r2SCAN+SOC gives a (1 0 0)-oriented surface of LaRh2P2 (P4/nmm) (slab thickness = 10.4 Å) a surface energy of 1.06 J/m².

r²SCAN predicts that ScPd2In2 (P-3m1) has a density of states within about 0.2 eV of the Fermi level of 0.339 states/eV per atom.

WC predicts that a (1 0 1)-oriented surface of Ti3Ru2Au (P4/mmm) (slab thickness = 11.6 Å) has a density of states within about 0.2 eV of the Fermi level of 0.853 states/eV per atom.

WC gives a Sr-for-Ba substitution in BaCaZn (P4/mmm) (25% Sr doping) a density of states within about 0.4 eV of the Fermi level of 0.909 states/eV per atom.

r2SCAN0 gives LuScTa2O8 (P2) a calculated widest gap near the Fermi level of 6.907 eV and a calculated gap between filled and empty levels of 6.907 eV.

PBEsol predicts that the (11-20) surface of Pb2SeTe (R3m) (8.7 Å film) has a surface energy of 0.32 J/m².

PBEsol predicts that WRhNi6 (I4/mmm) has a lattice constant a of 3.644 Å, a lattice constant c of 13.76 Å, a density of 11.61 g/cm³, a mean distance to the nearest neighbour of 2.472 Å and a shortest distance between two atoms of 2.445 Å.

rVV10 gives NbPo2H (R3m) an elastic constant C13 of 16.19 GPa, an elastic constant C33 of 49.52 GPa, an elastic constant C44 of 11.43 GPa and a Poisson's ratio (Hill average) of 0.276.